Computed values

crystal; symmetry; case; theory; remark; result
amorphous 2:3:1 indium-gallium-zinc oxide; -; "Ga atom (with a share of the trapped electrons; neighbours O at 1.91, 1.92 and 2.09 Å; nearest metal In at 2.82 Å; 2.26 Å from the defect) at an O vacancy holding one H (charge -1; as H on metal; the missing O was bonded to 1 In, 1 Ga and 1 Zn; nearest metals In at 1.8 Å, Zn at 2.1 Å, Ga at 2.3 Å, In at 3.2 Å and In at 3.3 Å)"; HSE06 ΔSCF on r2SCAN geometries; "not checked against measurements; a learned potential made the glass; it may ionize in a larger cell; metals trap two of the electrons, and in HSE06 such forms are almost never as stable as charge +1; includes a lasting rearrangement of the glass; without the cell's charged background, about 0.2 eV higher per unit of positive charge"; Ga 2p XPS binding energy shift vs. the mean over Ga atoms in the defect-free film -0.50 eV
amorphous 1:1:2 indium-gallium-zinc oxide; -; "Ga atom (neighbours O at 1.83, 1.84 and 1.85 Å; H at 1.63 Å; nearest metal Ga at 3.07 Å; 1.63 Å from the defect) at an O vacancy holding one H (charge +1; as H on metal; the missing O was bonded to 1 In, 1 Ga and 2 Zn; nearest metals Ga at 1.8 Å, Zn at 2.2 Å, In at 2.5 Å, Zn at 2.9 Å and Ga at 3.2 Å)"; r2SCAN ΔSCF; "not checked against measurements; a learned potential made the glass; without the cell's charged background, about 0.2 eV higher per unit of positive charge"; Ga 2p XPS binding energy shift vs. the mean over Ga atoms in the defect-free film 0.20 eV
amorphous oxide of In and Ga in the atomic ratio 1:2; -; "Ga atom (neighbours O at 1.84, 1.86, 1.88 and 1.91 Å; nearest metal In at 2.94 Å; 2.38 Å from the defect) at interstitial H (charge +1; as a hydroxyl; nearest metals Ga at 2.4 Å, Ga at 2.5 Å, In at 2.5 Å, Ga at 2.6 Å and In at 2.8 Å)"; HSE06 ΔSCF on r2SCAN geometries; "not checked against measurements; a learned potential made the glass; without the cell's charged background, about 0.2 eV higher per unit of positive charge"; Ga 2p XPS binding energy shift vs. the mean over Ga atoms in the defect-free film 0.61 eV
amorphous 3:1:1 indium-gallium-zinc oxide; -; "Ga atom (with a share of the trapped electrons; neighbours O at 1.82, 1.87 and 1.94 Å; nearest metal In at 2.59 Å; 2.11 Å from the defect) at an O vacancy holding one H (charge -1; as H on metal; the missing O was bonded to 2 In, 1 Ga and 1 Zn; nearest metals Zn at 2.0 Å, Ga at 2.1 Å, In at 2.3 Å, In at 2.5 Å and In at 3.2 Å)"; r2SCAN ΔSCF; "not checked against measurements; a learned potential made the glass; it may ionize in a larger cell; metals trap two of the electrons, and in HSE06 such forms are almost never as stable as charge +1; without the cell's charged background, about 0.2 eV higher per unit of positive charge"; Ga 2p XPS binding energy shift vs. the mean over Ga atoms in the defect-free film -0.92 eV
amorphous 1:4:1 indium-gallium-zinc oxide; -; "Ga atom (neighbours O at 1.80, 1.83, 1.88 and 1.96 Å; nearest metal Ga at 3.09 Å; 3.34 Å from the defect) at an O vacancy (charge +2; the missing O was bonded to 3 Ga; nearest metals Ga at 2.4 Å, Ga at 2.8 Å, Ga at 2.9 Å, Ga at 3.2 Å and Ga at 3.3 Å)"; LAK ΔSCF on r2SCAN geometries; "not checked against measurements; a learned potential made the glass; includes a lasting rearrangement of the glass; without the cell's charged background, about 0.2 eV higher per unit of positive charge"; Ga 2p XPS binding energy shift vs. the mean over Ga atoms in the defect-free film 0.23 eV
a-HfO2 on a-InGaZnO4; -; "Ga atom (bonded to 5 O at 1.88 to 2.05 Å; 2.4 Å from the defect's centre; 2.6 Å into the amorphous InGaZnO4 from the interface) at an O vacancy (charge +2; 0.9 Å into the amorphous InGaZnO4 from the interface) in a stack"; HSE06 ΔSCF; "atoms' shifts narrowly missed their lab check; one small model of the interface; includes a wider rearrangement of the stack"; Ga 2p core-level shift relative to the same atom in the defect-free structure 0.62 eV
beta-Ga2O3; C2/m; Mg on Ga's site next to interstitial Ga, charge 0, on the Ga site with 6 O at 1.94 to 2.08 Å, atom: Ga with 3 O at 1.79 to 1.94 Å, 1 Ga at 2.22 Å and 1 Mg at 2.56 Å, part of the defect; HSE06 ΔSCF on r2SCAN geometries; such values missed their lab check, which had only other elements; Ga 2p binding energy minus its site-averaged value in the defect-free lattice -0.73 eV
amorphous 3:2:1 indium-gallium-zinc oxide; -; "Ga atom (with a share of the trapped electrons; neighbours O at 1.83, 1.89 and 1.91 Å; nearest metal Ga at 2.44 Å; 1.66 Å from the defect) at an O vacancy (charge 0; the missing O was bonded to 2 In and 2 Ga; nearest metals Ga at 1.7 Å, Ga at 1.8 Å, In at 2.0 Å, In at 2.4 Å and In at 3.5 Å)"; r2SCAN ΔSCF; "not checked against measurements; a learned potential made the glass; includes a lasting rearrangement of the glass"; Ga 2p XPS binding energy shift vs. the mean over Ga atoms in the defect-free film -0.32 eV
amorphous oxide of Ga and Zn in the atomic ratio 1:5; -; "Ga atom (with a share of the trapped electrons; neighbours O at 1.89, 1.90 and 2.06 Å; nearest metal Zn at 2.42 Å; 3.33 Å from the defect) at interstitial H (charge -1; as a hydroxyl; nearest metals Ga at 2.4 Å, Zn at 2.4 Å, Zn at 2.8 Å, Zn at 3.0 Å and Zn at 3.1 Å)"; LAK ΔSCF on r2SCAN geometries; "not checked against measurements; a learned potential made the glass; metals trap two of the electrons, and in HSE06 such forms are almost never as stable as charge +1; includes a lasting rearrangement of the glass; without the cell's charged background, about 0.2 eV higher per unit of positive charge"; Ga 2p XPS binding energy shift vs. the mean over Ga atoms in the defect-free film -0.42 eV
amorphous oxide of In and Ga in the atomic ratio 2:1; -; "Ga atom (with a share of the trapped electrons; neighbours O at 1.84, 1.86 and 1.94 Å; nearest metal In at 2.58 Å; 1.94 Å from the defect) at an O vacancy holding one H (charge -1; as H on metal; the missing O was bonded to 2 In and 2 Ga; nearest metals In at 1.9 Å, Ga at 1.9 Å, Ga at 2.1 Å, In at 2.6 Å and Ga at 3.5 Å)"; HSE06 ΔSCF on r2SCAN geometries; "not checked against measurements; a learned potential made the glass; metals trap two of the electrons, and in HSE06 such forms are almost never as stable as charge +1; without the cell's charged background, about 0.2 eV higher per unit of positive charge"; Ga 2p XPS binding energy shift vs. the mean over Ga atoms in the defect-free film -0.31 eV
amorphous In-Ga-Zn oxide (In:Ga:Zn = 2:1:3); -; "Ga atom (neighbours O at 1.82, 1.82, 1.87 and 1.91 Å; nearest metal Ga at 2.89 Å; 2.25 Å from the defect) at interstitial H (charge +1; as a hydroxyl; nearest metals Ga at 2.2 Å, Zn at 2.4 Å, Zn at 2.6 Å, Ga at 2.9 Å and In at 2.9 Å)"; r2SCAN ΔSCF; "not checked against measurements; a learned potential made the glass; without the cell's charged background, about 0.2 eV higher per unit of positive charge"; Ga 2p XPS binding energy shift vs. the mean over Ga atoms in the defect-free film 0.34 eV
GaN; -; nitrogen–aluminum defect pair (N(i)–Al(Ga)), charge +3, atom: Ga with 4 N at 1.87 to 2.34 Å, 2.8 Å from the defect; HSE06 ΔSCF on r2SCAN geometries; such values missed their lab check, which had only other elements; Ga 2p core-level shift relative to the perfect crystal 1.98 eV